{"formula": "low-density amorphous structure of InGaZnO4 at 5.24 grams per cubic centimetre", "case": "O atom (neighbours Ga at 1.86 Å (which has 4 O), Zn at 1.94 Å (4 O), In at 2.21 Å (6 O)), non-defective cell, melt-quench realization 5", "xc": "DFT (r2SCAN)", "remark": "not checked against measurements; a learned potential made the glass", "O 1s XPS binding energy shift (initial-state approximation) referenced to the mean of all O sites in the defect-free film [eV]": -0.09}